First-principles data

We ran DFT-r2SCAN on a (11-20)-oriented surface of CoNiAlSi2 (P3m1) and found that its molecular H2 adsorption energy (DFT, r2SCAN) is -0.37 eV. We ran DFT-r2SCAN on the (111) surface of Sc7RhO12 (C2/c) and found that its molecular H2 adsorption energy (DFT, r2SCAN) is -0.70 eV. When a (-212)-oriented surface of Zr7N8 (P-1) is calculated with DFT-r2SCAN, the molecular H2 adsorption energy (DFT, r2SCAN) is -0.13 eV. When the (111) surface of Y3BiO6 (Ia-3) is calculated with DFT-r2SCAN, the molecular H2 adsorption energy (DFT, r2SCAN) is -0.11 eV. When a (10-12)-oriented surface of TlBa2RhNb2O9 (P-3m1) is calculated with DFT-r2SCAN, the molecular H2 adsorption energy (DFT, r2SCAN) is -0.52 eV. We ran DFT-r2SCAN on a (110)-oriented surface of WReO6 (P4/mmm) and found that its molecular H2 adsorption energy (DFT, r2SCAN) is -0.11 eV. When the (001) surface of BiScSe (P4/nmm) is calculated with DFT-r2SCAN, the molecular H2 adsorption energy (DFT, r2SCAN) is -0.15 eV. When a (001)-oriented surface of Pr5In2As4 (I4/mmm) is calculated with DFT-r2SCAN, the molecular H2 adsorption energy (DFT, r2SCAN) is -0.15 eV. We ran DFT-r2SCAN on a (001)-oriented surface of NbMoO4 (Pbcn) and found that its molecular H2 adsorption energy (DFT, r2SCAN) is -0.36 eV. When a (0001)-oriented surface of ZnSiO3 ilmenite is calculated with DFT-r2SCAN, the molecular H2 adsorption energy (DFT, r2SCAN) is -0.13 eV. We ran DFT-r2SCAN on the (31-1) surface of Hf2TiO6 (P21/c) and found that its molecular H2 adsorption energy (DFT, r2SCAN) is -0.16 eV. When a (210)-oriented surface of NiZnAs (F-43m) is calculated with DFT-r2SCAN, the molecular H2 adsorption energy (DFT, r2SCAN) is -0.29 eV. When a (001)-oriented surface of CsIr3O6 (Cmcm) is calculated with DFT-r2SCAN, the molecular H2 adsorption energy (DFT, r2SCAN) is -0.10 eV. We ran DFT-r2SCAN on a (110)-oriented surface of TiNiCuSn (F-43m) and found that its molecular H2 adsorption energy (DFT, r2SCAN) is -0.40 eV. We ran DFT-r2SCAN on the (103) surface of Na3Sr2TaO6 (Fddd) and found that its molecular H2 adsorption energy (DFT, r2SCAN) is -0.08 eV. We ran DFT-r2SCAN on a (10-11)-oriented surface of NdMo6S8 (R-3) and found that its molecular H2 adsorption energy (DFT, r2SCAN) is -0.31 eV.